First-principles data

formula, space group, system, theory, remark, work function φ [eV]
Ti2NbRu3, P4/mmm, "(110) surface, 8.7 Å film", r²SCAN, -, 4.5
tetragonal ordered Hf2Sn0.5Ge0.5, "P4/mcc, tetragonal", "(101) slab, 6.3 Å film", PBEsol, -, 3.7
monoclinic Co4FeNi8, "C2/m, monoclinic", "(001) slab, 10.1 Å film", BEEF-vdW, -, 4.4
SnTe2Zn, -, "neutral vacancy on the tin sublattice (VSn) in a sheet, 36-atom cell", HLE16, doubtful, 7.1
Hf3VSe6Te2, Pm, "sheet, 1 layer", rVV10, -, 5.5
monoclinic AgAl, "C2/m, monoclinic", "(100) slab, 4.1 Å film", HSEsol, -, 4.3
Mg2RhNiSb2, Ibam, "(010) surface, 12.4 Å film", HISS, -, 4.1
cubic AsPdRu, "F-43m, cubic", "(110) slab, 10.1 Å film", r2SCAN+SOC, -, 4.7
AgAuScY, -, "(110)-oriented slab, about 10 Å thick", HSE06, -, 3.4
NbW, -, "(010)-oriented slab, about 11 Å thick ({100} on the underlying cubic axes), with Ta for the outermost W", PBEsol, -, 4.0
orthorhombic Rh3W, "Pmmn, orthorhombic", "(001) slab, 4.7 Å film", r2SCAN+D3(BJ)+SOC, -, 5.0
trigonal Al3CoRhRu, "P3m1, trigonal", "(11-20) slab, 6.2 Å film", HSE06, -, 4.7